Computed values

Formula  Space group  Theory  Atomic volume [Å3/atom]
Ta2W2CN3  P3m1  SCAN  10.5
ScRu2Ga  Fm-3m, No. 225  DFT-r2SCAN  14.8